H diffusion along the Σ13 (431)[-111] symmetric tilt grain boundary in bcc Mo by PBEsol (remark: the same calculation in r2SCAN missed its lab check) => diffusion barrier of interstitial H along [-111] 0.24 eV, diffusion barrier of interstitial H along [2-57] 0.87 eV
H diffusion along the coincidence interface between Ir (111) and the (0001) face of β-Si3N4, 25:3 lattice match, 30° rotation, strains of 3.2% and 3.2% in Si3N4 by RPBE (remark: the same calculation in r2SCAN missed its lab check; an idealized interface; some host atoms leave their sites in the lowest form) => diffusion barrier of interstitial H along [-101] 1.26 eV, diffusion barrier of interstitial H along [1-21] 1.26 eV